DFT results

interstitial hydrogen near the interface between nitrided SiO2 and 4H-SiC(11-20), 1.4 Å from interface 1 in a-SiO2, bonded to 1 N for q = +1 and to 1 Si for q = -1 by HISS (remark: one site in one model; shallow levels aren't counted; its depth differs with its charge) => stable charge state in the p-type limit (EF at the top of the 4H-SiC valence band) 1 e, thermodynamically stable charge state with the Fermi level at the 4H-SiC CBM -1 e